## 4H-carborundum, Mg-for-Si substitution paired with a Si-on-C antisite defect, 4H polytype, charge -1, spin 1/2, on the quasi-cubic site of C and the quasi-cubic site of Si, about C3v symmetry, nucleus: C with 4 Si at 1.88 to 1.89 Å, 4.26 Å from the atom with the most spin, mean of 3 alike
r²SCAN on HSE06 geometries results
remark: in a test radical the isotropic part was over 25% off the all-electron value
isotropic ¹³C hyperfine coupling constant: 3.59 MHz
¹³C anisotropic hyperfine parameter b (A∥ = a + 2b): -0.16 MHz

## cubic diamond (carbon), substitutional Al paired with substitutional B, charge +1, spin 1/2, about Cs symmetry, nucleus: C with 3 C at 1.50 Å and 1 Al at 1.84 Å, with the most spin
r²SCAN on HSE06 geometries results
remark: probably depends on the cell's size; in a test radical the isotropic part was over 25% off the all-electron value
isotropic ¹³C hyperfine coupling constant: 29.4 MHz
¹³C anisotropic hyperfine parameter b (A∥ = a + 2b): 22.4 MHz